formula  space group  case  theory  remark  ⁴⁷Ti anisotropic hyperfine coupling b (A∥ = a + 2b) [MHz]
ordered Hf0.5Zr0.5O2  Pc  Ti-for-Hf substitution neighboring H at an interstitial site, polar orthorhombic phase, Hf and Zr in alternate (001) planes, charge -3, spin 1, about C1 symmetry, nucleus: Ti with 7 O at 2.18 to 2.42 Å, part of the defect and with the most spin  PBEsol on HSE06 geometries  transition-metal guests' couplings missed their lab check; the orbital term is left out, and may be large  -2.02
HfSiO4  I41/amd  P-for-Si substitution neighboring a Ti-for-Hf substitution, charge -3, spin 1, about C1 symmetry, nucleus: Ti with 7 O at 2.10 to 2.44 Å, part of the defect and with the most spin  DD-PBE0 on HSE06 geometries  transition-metal guests' couplings missed their lab check; the orbital term is left out, and may be large  -4.73
w-AlN  -  Ti-for-Al substitution neighboring H at an interstitial site, charge +1, spin 1/2, about Cs symmetry, nucleus: Ti with 4 N at 1.94 to 2.14 Å, part of the defect and with the most spin  PBEsol on HSE06 geometries  transition-metal guests' couplings missed their lab check; this charge is never the stable one; the orbital term is left out, and may be large  13.7
4H-SiC  -  Ti-for-Si substitution neighboring H at an interstitial site, 4H polytype, charge 0, spin 1/2, on the quasi-cubic site of Si, about Cs symmetry, nucleus: Ti with 1 H at 1.78 Å and 5 C at 1.98 to 2.55 Å, part of the defect and with the most spin  PBEsol on HSE06 geometries  transition-metal guests' couplings missed their lab check; this charge is never the stable one; the orbital term is left out, and may be large  9.78
MgO  Fm-3m  Ti on Mg's site next to interstitial H, charge 0, spin 1/2, about Cs symmetry, nucleus: Ti with 1 H at 1.62 Å and 6 O at 2.15 to 2.18 Å, part of the defect and with the most spin  r2SCAN on HSE06 geometries  transition-metal guests' couplings missed their lab check; the orbital term is left out, and may be large; in a test radical the isotropic part was over 25% off the all-electron value  15.1
rutile TiO2  P42/mnm  F on O's site next to F on O's site, charge 0, spin 1, about C2 symmetry, nucleus: Ti with 6 O at 1.91 to 2.00 Å, 3.56 Å from the atom with the most spin, mean of 2 alike  HSE06  hardly checked against measurements for such a metal; the orbital term is left out, and may be large  -0.20